According to r2SCAN+D3(BJ), C8O4Te2 in Pnnm (ε_biax = +2% in the (001) plane) has a cell volume per atom of 16.7 A^3/atom.
According to PET-OMat-S (machine-learned potential), CuGaSnSe4 in Imma has a B0 of 59 GPa.
According to DFT (PBEsol), W2Ru5Ni in Amm2 (ε_biax = +2% in the (001) plane) has a strain energy of 20.16 meV/atom and a half-trace of the in-plane stress tensor (compression negative) of 11.48 GPa.
According to TASK, V7Ru in I4/mmm has a reflectance R at λ = 589 nm of 61.10 %, a refractive index at 589 nm of 3.717, an absorption index k at 589 nm of 3.996, a refractive index at 193 nm of 0.770 and an absorption index k at 193 nm of 2.734.
According to r2SCAN0, LaAuO3 in Ama2 (at the lattice parameters of LaCuO3) has a computed lowest direct bandgap of 4.640 eV.
According to HSE06+D3(BJ), AuCoCl3 in Cmc21 has a net spin moment of 0.60 μB per atom.
According to PBEsol+SOC, AgP2VS6 in P2/c has a computed electronic band gap of 0.00 eV.
According to MACE-MPA-0 (machine-learned potential), Zr2Ir3CuSi4 in P-4m2 ((001)-plane biaxial strain: +3%, cell clamped out of plane) has a strain energy of 28.59 meV/atom and a half-trace of the in-plane stress tensor (compression negative) of 9.051 GPa.
At the TM level, CuS in C2/m (remark: doubtful: it relaxed to a cell whose proportions differ from the given one's by over 8%) shows a DOS near EF (about ±0.2 eV) of 0.500 states/eV per atom and an average Fermi velocity of 6.488 10⁵ m/s.
At the rev-vdW-DF2 level, TaReTe4 in Amm2 shows a density of 9.318 g/cc and a mean NN distance of 2.752 Å.
At the rVV10 level, CH4N2Se in P21212 shows a cell volume per atom of 11.8 A^3/atom.
According to HSE12s, C4N5S3 in P-1 has a computed electronic band gap of 0.00 eV.
According to BEEF-vdW, InBN2 in P-6m2 (remark: doubtful: it relaxed to a cell whose proportions differ from the given one's by over 8%) has a cell volume per atom of 17.2 A^3/atom.
According to DFT-LDA, Pb2GeCl6 in C2/m (at the lattice parameters of Pb2GeBr6) has a mh* (harmonic average over directions) of 1.919 m_0.
According to SCAN0, CdHfSiO5 in C2/c has a computed lowest direct bandgap of 5.689 eV.
According to hybrid DFT (HSE06), Co2BiSbO6 in R-3 (no spin) has a computed electronic band gap of 0.00 eV.
According to DFT (r2SCAN), Ba2HfBiO6 in P-1 (ε_biax = -2.4% in the (010) plane) has a distance from oxygen to the furthest atom in its first coordination sphere of 2.221 Å and a perpendicular strain ε⊥ along the (010) normal of 2.103 %.
At the PET-OMat-S (machine-learned potential) level, RuAgF6 in R-3 shows a cell volume per atom of 16.5 A^3/atom.
At the N12 level, Cd3ZnS3Te in P3m1 shows an E_form of -0.48 eV/atom.
At the BEEF-vdW level, NbTiCo10 in R-3 (remark: doubtful) shows an E_form of -0.03 eV/atom.
According to DFT (PBEsol), SrCaTeO5 in Cm has a Debye temperature from elastic wave velocities of 309.9 K.
At the DFT (PBEsol) level, Mn2ZnGa in I4/mmm shows a B0 of 136 GPa.
According to DFT-LDA, C6H7NO3 in P21/m (at 1.5 GPa) has an effective mass of electrons of 2.62 m_0.
At the DFT (r2SCAN) level, CoNiAs in P-62m shows a computed electronic band gap of 0.00 eV.
According to r2SCAN+D3(BJ), InBiSb2S3Te3 in Cm (ordered, space group Cm, 100% unlike pairs) has a density of 5.958 g/cc, a mean NN distance of 2.721 Å, an a-axis lattice constant of 14.11 Å, a unit-cell parameter b of 8.301 Å, a c of 10.92 Å and a lattice parameter β (conventional cell) of 114.2 °.
According to hybrid DFT (HSE06), WPd3 in Pm-3n has a lowest Γ-point phonon frequency excluding acoustic modes (imaginary reported as negative) of 64.03 cm-1.
According to DFT (PBEsol), Fe3Pt in Immm has a lowest Γ-point phonon frequency excluding acoustic modes (imaginary reported as negative) of 108.0 cm-1.
According to DFT (r2SCAN), TiSi2-type TiGe2 (-3% [010] uniaxial strain) has a distance from germanium to the furthest atom in its first coordination sphere of 2.887 Å and an average lateral strain of 0.262 %.
According to hybrid DFT (HSE06), Cs2PdF3Br in Amm2 (-1.5% biaxial strain in the (001) plane) has a distance from palladium to the furthest atom in its first coordination sphere of 2.016 Å and a perpendicular strain ε⊥ along the (001) normal of 1.798 %.
At the DFT (PBEsol) level, KZn4As3 in P4/mmm shows an E_form of -0.22 eV/atom.
At the DFT (r2SCAN) level, TiMnCoPt in Pmmm (remark: doubtful: it relaxed to a cell whose proportions differ from the given one's by over 8%) shows an orbital magnetic moment of the most magnetic element of 0.017 μB, a ν_VRH of 0.319, a longitudinal sound velocity vl (polycrystalline) of 4.838 km s⁻¹, a vt (polycrystal) of 2.494 km s⁻¹ and a Debye temperature from elastic wave velocities of 345.8 K.
At the DFT (PBEsol) level, NiW3 in Fm-3m shows a Voigt–Reuss–Hill shear modulus of 40.97 GPa, a VRH Young's modulus of 117.4 GPa, a c11 of 289.7 GPa, a c12 of 289.0 GPa, a c44 of 135.0 GPa and a ν_VRH of 0.432.